Computed values

| formula | system | method | remark | result |
|---|---|---|---|---|
| free-standing ZrO2 slab (parent phase: polar orthorhombic Pca21, orientation: (101), cation layers: 12) | P along c, 1 F⁻ adsorbed on the P+ surface and 1 F substituting for O on the P− surface per 37 Å² | r2SCAN+rVV10 | not checked against measurements | mean bond length of F bound to 1 cation (at the polarization's negative face) 1.92 Å; mean Bader charge of F bound to 1 cation (at the polarization's negative face) -0.71 e; average M–O_3c bond length on the negative polar face 2.13 Å; avg. O Bader charge (bound to 3 cations, negative polar face) -1.32 e |
| free-standing HfO2 slab (parent phase: tetragonal P42/nmc, orientation: (101), cation layers: 5) | indices based on a 3.6 × 3.6 × 5.2 Å unit cell, F substituted for 2 O per 45 Å² on each face, 2 F per O removed | r2SCAN+rVV10 | not checked against measurements; it may have no barrier to the lower form; only metastable | average bond length of surface F bonded to 1 cation 1.89 Å; ⟨q_Bader⟩ for surface F coordinated by 1 cation -0.66 e; mean cation–F bond length for 2-coordinate F at the surface 2.16 Å; avg. Bader charge of surface F (CN = 2) -0.76 e; mean cation–F bond length for 3-coordinate F at the surface 2.33 Å; avg. Bader charge of surface F (CN = 3) -0.77 e |
| a free-standing (101) film of 8 cation layers cut from polar orthorhombic (Pca21) Hf0.5Zr0.5O2 | polar axis c, Hf and Zr in alternate planes, with 1 × (F⁻ added on the positive face and O replaced by F on the negative face) per 37 Å² cell | r2SCAN+rVV10 | not checked against measurements | mean bond length of F bound to 1 cation (at the polarization's negative face) 1.91 Å; mean Bader charge of F bound to 1 cation (at the polarization's negative face) -0.71 e; average M–O_3c bond length on the negative polar face 2.12 Å; avg. O Bader charge (bound to 3 cations, negative polar face) -1.31 e |
| substrate-free (-201) film of beta-Ga2O3 (C2/m) made up of 6 cationic layers | planes indexed in a 12.2 × 3.0 × 5.8 Å lattice, (2×1) surface mesh, loading of 4 HF/45 Å² on each face | r2SCAN+rVV10 | not checked against measurements | average bond length of surface F bonded to 1 cation 1.90 Å; ⟨q_Bader⟩ for surface F coordinated by 1 cation -0.77 e; mean cation–F bond length for 2-coordinate F at the surface 1.96 Å; avg. Bader charge of surface F (CN = 2) -0.76 e; mean cation–F bond length for 3-coordinate F at the surface 2.07 Å; avg. Bader charge of surface F (CN = 3) -0.79 e |